r2SCAN run on C15 YCo₂, (100) facet finished: work function = 3.09 eV
r2SCAN run on Ni₅As₄Te₂ (P3̄m1), (0001) facet, nonmagnetic calculation finished: work function = 4.57 eV
r2SCAN run on Ca₄Y₂InO₄ (I4/mmm) finished: net moment = 0.00 μB per atom
r2SCAN+rVV10 run on LiMgSb (P6₃mc) finished: density = 3.52 g/cm³, energy above competing phases = 76 meV/atom, cohesive energy = 2.69 eV/atom